[GGA-PBEsol] (10-11) rhombohedral Au4InGa2 surface (R-3m), 10.9 Å thick film: calculated band gap = 0.00 eV
[LC-ωPBE] tetragonal KLi2F3 (I4/mmm): calculated largest energy gap near the Fermi level = 15.09 eV, calculated gap between the highest occupied and lowest unoccupied levels = 15.09 eV